Ag3AuF8 (C222, orthorhombic), (011) facet, F termination above 3 F by DFT (r2SCAN) => F surface-atom displacement along the outward normal, referenced to the slab center -0.38 angstrom
Bi2(SeO3)3 (P21/c), (100) surface, ending in O over Se by DFT (r2SCAN) => O surface-atom displacement along the outward normal, referenced to the slab center -0.07 angstrom